monoclinic WHfO4 (Pc) by GGA-PBE => formation energy from the elements -2.52 eV per atom
trigonal AlGaInAs3 (P3m1), (11-20) face, t_film = 4.1 Å by PBE+D3(BJ) => electron affinity (EA) 3.59 eV
monoclinic WZnSr2O6, (010) face, t_film = 5.7 Å by GGA-PBE => surface energy γ 0.75 J/m2
trigonal ordered Hg0.5Zn0.5Se (P3m1) by PW91 (remark: doubtful: it includes the strain energy of another functional's geometry) => formation energy from the elements -0.44 eV per atom